Simulation summary

At the r2SCAN meta-GGA level, O at the Σ = 5 (210)[001] symmetric tilt grain boundary in bcc Mo (interstitial site, solute coverage 1.13 atoms/nm²) shows a d_min(O-Mo) of 2.03 Å, an oxygen solute charge by Bader partitioning of -1.25 e and a change in grain boundary normal expansion with respect to the clean boundary of 0.06 Å.